Cs–Cs pair (neutral atoms, isolated), most stable electronic state found
functional: scalar-relativistic r2SCAN
highest occupied orbital energy (0.35 Å apart): -4.63 eV
highest occupied orbital energy (0.4 Å apart): -4.29 eV
highest occupied orbital energy (0.45 Å apart): -5.77 eV
highest occupied orbital energy (0.5 Å apart): -8.15 eV
highest occupied orbital energy (0.6 Å apart): -5.57 eV
highest occupied orbital energy (0.7 Å apart): -4.41 eV